DFT results

At the LDA (VWN) level, NbZrCN [P4/mmm] shows a density of states within about 0.2 eV of the Fermi level of 0.358 states/eV per atom and a mean Fermi velocity of 7.871 10⁵ m/s.
According to DFT-PBEsol, Pd2RuTiSi8 [P2/m] (at 4 GPa) has a volume of 15.1 Å³ per atom.
At the SevenNet-0 (machine-learned potential) level, CoPdSi [Pm] shows a volume of 12.8 Å³ per atom.
According to DFT (LDA), B2 PtAl [Pm-3m] has a density of states within about 0.2 eV of the Fermi level of 0.318 states/eV per atom and a mean Fermi velocity of 10.42 10⁵ m/s.